First-principles data

1. Nb₂CdMgS₇ (space group C2, no. 5): r²SCAN+rVV10 (remark: doubtful: it includes the strain energy of another functional's geometry) energy of mixing from Mg2Nb2S7 and Cd2Nb2S7 in the C2/m structure -0.104 meV/atom